First-principles data

Compound & System & Functional & Smallest-magnitude principal value of the ¹³C hyperfine tensor [MHz] & ¹³C hyperfine principal value A_2 (intermediate in magnitude) [MHz] & Largest-magnitude principal component of the carbon-13 HFC tensor [MHz] & Core-polarization contribution to the ¹³C isotropic hyperfine coupling constant [MHz] \\
\hline
4H-silicon carbide & complex formed by F in an interstitial position and B on the C site (F_i–B_C), 4H polytype, charge +1, spin 1/2, on the quasi-cubic site of C, about Cs symmetry, nucleus: C with 4 Si at 1.84 to 1.91 Å, 2.92 Å from the atom with the most spin & HSE06 & 14.0 & 15.1 & 47.8 & -12.0 \\